DFT results

* La3Rh2Pd2Sn4 intermetallic (Immm): r2SCAN mean interband ε2 from 800 to 2500 nm 32
* Ni3Co3Te8 (nickel cobalt telluride) (R-3m): r2SCAN mean interband ε2 from 800 to 2500 nm 34
* TiWC (titanium tungsten carbide) (P21/c): r2SCAN mean interband ε2 from 800 to 2500 nm 40
* Rh2IrGa3 intermetallic (P4/mmm): r2SCAN mean interband ε2 from 800 to 2500 nm 20
* MgZr2Co2 intermetallic (P4/mbm): r2SCAN mean interband ε2 from 800 to 2500 nm 40
* CrAl2 intermetallic (Cmcm): r2SCAN mean interband ε2 from 800 to 2500 nm 22
* Pt3Al (I4/mcm): r2SCAN mean interband ε2 from 800 to 2500 nm 38
* SrGa2AlGe (Imm2): r2SCAN mean interband ε2 from 800 to 2500 nm 25
* Pd6Cu2Si (palladium copper silicide) (P42/mnm): r2SCAN mean interband ε2 from 800 to 2500 nm 49
* Ti3Ag intermetallic (Pm-3n): r2SCAN mean interband ε2 from 800 to 2500 nm 57
* ordered TaGa1.5Al1.5 (P-4m2): r2SCAN mean interband ε2 from 800 to 2500 nm 10
* Au5Zn6 intermetallic (Immm): r2SCAN mean interband ε2 from 800 to 2500 nm 49
* Ta4InGeC2 (P-6m2): r2SCAN mean interband ε2 from 800 to 2500 nm 37
* Y6Ru2In (Immm): r2SCAN mean interband ε2 from 800 to 2500 nm 35
* Ba2Pd6SiP (R-3m): r2SCAN mean interband ε2 from 800 to 2500 nm 23
* Ca5GaAl4Si5 (calcium gallium aluminum silicide) (P-6m2): r2SCAN mean interband ε2 from 800 to 2500 nm 13
* Y8Si3PS4 (R-3m): r2SCAN mean interband ε2 from 800 to 2500 nm 8.7
* ordered Na0.5Li2.5Sn2 (R3m): r2SCAN mean interband ε2 from 800 to 2500 nm 25
* HfNi2ZnAl4 intermetallic (I4/mmm): r2SCAN mean interband ε2 from 800 to 2500 nm 29
* ScRuB4 (scandium ruthenium boride) (Cmmm): r2SCAN mean interband ε2 from 800 to 2500 nm 19
* ScNiRu2B (P4/mmm): r2SCAN mean interband ε2 from 800 to 2500 nm 25
* Ni3RuB2 (C2/m): r2SCAN mean interband ε2 from 800 to 2500 nm 55
* Zr4AlGe7 (zirconium aluminum germanide) (I-4m2): r2SCAN mean interband ε2 from 800 to 2500 nm 34
* La2PdPt3Sb4 (lanthanum palladium platinum antimonide) (P-4m2): r2SCAN mean interband ε2 from 800 to 2500 nm 31